| Formula | Space group | System | Method | Result |
|---|---|---|---|---|
| Cu | Fm-3m | cleavage through a sheet of Mn on Cu sites in the (100) plane, 3.92 Mn per nm² or 1 per 4 primitive cells of the plane, neutral cell, cut between atomic planes 1.79 Å apart, with Mn in the crystal before cleaving | r2SCAN | net Bader charge of manganese 0.70 e; shortest manganese-copper distance 2.527 angstrom; local magnetic moment on Mn 3.81 μ_B; elongation along the sheet normal 0.13 angstrom |
| TiRu | No. 221 | Mn diffusing by the vacancy mechanism, Ti-site substitutional–vacancy pair, vacancy also on the Ti site | r2SCAN | Bader atomic charge of manganese in the transition-state configuration 0.63 e; transition-state manganese magnetic moment 3.81 μ_B; relaxation volume ΔV_rel at the transition state -1.6 Å3; minimum Mn-Ru distance at the transition state 2.66 angstrom; minimum Mn-Ti distance at the transition state 3.00 angstrom |